First-principles data

Formula & Space group & Case & Theory & Remark & VBM depth below vacuum [eV] \\
\hline
In$_{3}$Ga$_{5}$Se$_{4}$S$_{4}$ & Pm, no. 6 & sheet, 2 layers & HSE06+D3(BJ) & doubtful & 6.11 \\
sodium gold carbide (NaAuC$_{2}$) & P4/mmm, no. 123 & (110) slab, 10.5 Å film & PBEsol+D3 & - & 5.59 \\
copper nickel oxide (CuNiO$_{2}$) & C2/m, no. 12 & (100) slab, 9.7 Å film & r2SCAN & doubtful & 5.06 \\
Cs2CaCl2I2 & I4/mmm & (100) surface, 10.8 Å film & HSE06 & - & 6.10 \\
vanadium aluminum oxide (VAlO$_{3}$) & P2$_{1}$/m, no. 11 & (100) slab, 14.7 Å film & HISS & not the ground state & 7.21 \\
4H-cadmium bromide & - & sheet, 4 layers & r²SCAN+D3(BJ) & - & 7.57 \\
β-osmium tetraphosphide & P$\bar{1}$, no. 2 & (001) slab, 11.7 Å film & HSE06 & - & 5.44 \\
ScO2 & C2/m & (010) surface, 6.7 Å film & HSE06 & - & 5.67 \\
strontium platinum tungsten oxide (SrPtWO$_{6}$) & P312, no. 149 & (11$\bar{2}$0) slab, 7.9 Å film & PBEsol & doubtful: a missing or small moment may come from starting with too little spin, or none & 5.65 \\
rubidium sodium iridium bromide (Rb$_{2}$NaIrBr$_{6}$) & P$\bar{3}$m1, no. 164 & (10$\bar{1}$0) slab, 6.4 Å film & PBEsol & - & 4.79 \\
Li2YO6I & R-3 & (11-20) surface, 7.7 Å film & r2SCAN & - & 6.53 \\
baddeleyite-type hafnium oxide & - & (110) slab, 3.6 Å film & PBEsol & - & 6.57 \\